DFT results

PBEsol ΔSCF on r2SCAN+rVV10 geometries gives an O atom (in CH3AlClO3; bonded to H and O; accepting an H bond from O, donating an H bond to O) of the adsorbed product of the step O-AlMeCl* + O3 → O-AlCl(CH2-OOOH)* (earlier: AlMe2Cl monomer binds at O-H and loses Me as CH4) on α-cristobalite SiO2(101) with 4.9 single silanols per nm² (coverage 0.61 per nm²) (remark: not checked against measurements; the product may have lower forms; less sure, as electrons probably drifted into a level that the hole pulls down) a chemical shift ΔE_b of the oxygen 1s binding energy relative to oxygen bonded to oxygen in O3 vapour of -2.40 eV. r2SCAN predicts that Cu diffusion along the Σ5(310)[001] STGB in fcc Ir (remark: this method missed its lab check) has an E_segr vs the solute in its ground-state site in bulk Ir (<0 = bound) of -0.25 eV. r2SCAN gives an In atom (bonded to 6 O; 3.15 Å from the defect) at interstitial H (charge +1; as a hydroxyl; nearest metals Zn at 2.2 Å, Zn at 2.5 Å, In at 2.6 Å, In at 2.6 Å and In at 2.8 Å) in amorphous In-Zn-O with In:Zn = 1:2 (remark: not checked against measurements; a learned potential made the glass; without the cell's charged background, about 0.2 eV higher per unit of positive charge; with the core hole its sign may differ) an initial-state chemical shift of the In 1s binding energy from its mean in the defect-free film of -0.20 eV and an initial-state indium 1s core-electron binding energy minus that of the same atom without the defect of 0.18 eV. HSE06 on r2SCAN geometries predicts that an O atom (neighbours Ga at 1.84 Å (which has 4 O), Zn at 2.02 Å (4 O), In at 2.11 Å (5 O); 3.22 Å from the defect) at an O vacancy (charge +2; the missing O was bonded to 4 Zn; nearest metals Zn at 2.3 Å, Zn at 2.4 Å, Zn at 2.4 Å, Zn at 3.3 Å and Zn at 3.4 Å) in amorphous InGaZnO4 (remark: such values missed their lab check; a learned potential made the glass) has a nuclear quadrupole coupling constant C_Q of ¹⁷O of 4.17 MHz and a quadrupolar asymmetry parameter η_Q of 0.49. LAK on r2SCAN geometries predicts that an O atom (bonded to 3 Ga and 1 Zn; 2.87 Å from the defect) at interstitial H (charge +1; as a hydroxyl; nearest metals Zn at 2.2 Å, Zn at 2.5 Å, Ga at 2.7 Å, Zn at 2.7 Å and Ga at 2.8 Å) in amorphous Ga-Zn oxide (Ga:Zn = 1:1) (remark: such values missed their lab check; a learned potential made the glass; includes a lasting rearrangement of the glass) has a nuclear quadrupole coupling constant C_Q of ¹⁷O of 3.49 MHz. HSE06 gives Gd on In's site in InAl3As4 in P-43m (an ordered alloy) a Gd–As nearest-neighbour bond length for charge 0 of 2.74 angstrom and an off-centre displacement of the Gd atom at charge 0 of 0.03 angstrom. HSE06 predicts that Pd on Al's site in wurtzite AlN in P63mc (net spin 2 μB at charge +1 and 3 μB at charge 0) (remark: such values missed their lab check) has a reorganization energy in charge state +1, from the optimized geometry of charge state 0 of 0.63 eV, a Huang–Rhys factor on the q = +1 potential energy surface, starting from the q = 0 structure of 15, a ħΩ (charge +1, +1/0 configuration coordinate) of 33 meV, a reorganization energy in charge state 0, from the optimized geometry of charge state +1 of 0.70 eV, a Huang–Rhys factor on the q = 0 potential energy surface, starting from the q = +1 structure of 16 and a ħΩ (charge 0, +1/0 configuration coordinate) of 34 meV. PBEsol on r2SCAN geometries predicts that yttrium diffusion via vacancies in molybdenum monophosphide in P-6m2 (Mo-site substitutional–vacancy pair, vacancy also on the Mo site) (remark: not checked against measurements; a structure wasn't relaxed in its final electronic state) has a vacancy–solute binding energy, positive for attraction of 0.21 eV. rev-vdW-DF2//r2SCAN+rVV10 predicts that the etch step (*N)2(*NH)Si(SH) + HF(g) + H2O(g) → (*N)2SiF(SH) + *NH2 + H2O(g) (HF breaking the Si-N back bond (to *NH), with H2O as the proton's relay) on β-Si3N4(0001) with 6.0 NH2 and 6.0 NH per nm² (1.50 nm² cell) (remark: r2SCAN+rVV10 missed its lab check on barriers; a higher saddle may lie on the way; the path runs on past a lower adduct) has a transition-state energy relative to the separated reactants of 0.90 eV and a backward barrier from a reaction intermediate of 1.18 eV. PW6B95-D3(BJ)//ωB97X-D3(BJ) predicts that the gas-phase oxidative addition CuI + N2H4 → Cu(NH2)2I (remark: the same calculation in ωB97M-V missed its lab check on transition metals' reaction enthalpies; spin-contaminated; the path may end in a higher isomer of the product) has a Δ_rH(298 K) of -27.7 kJ mol⁻¹. PBEsol predicts that AlN (wurtzite, anion-site occupancy: C 4.17%, O 4.17%) (unstressed, Al48C2N44O2 simulation cell, polarization switching of 48 f.u. along the lowest unconstrained path identified) (remark: not checked against measurements) has a polarisation switching barrier of 83.5 meV per formula unit. r2SCAN gives a zirconium substitutional on cadmium in zinc-blende cadmium(II) telluride (N↑ − N↓ equivalent to 0 μB at q = +2 and 1 μB at q = +1) (remark: such energies were too low in their lab check) a photon energy of vertical emission on electron capture at charge +2, if radiative of 0.24 eV, an E_abs for electron photoemission to the conduction band from q = +1 (vertical) of 0.66 eV, a vertical optical emission energy, defect to valence band, charge +1 before capture of 0.51 eV and a vertical photoionization energy for hole emission from charge state +2 of 0.93 eV.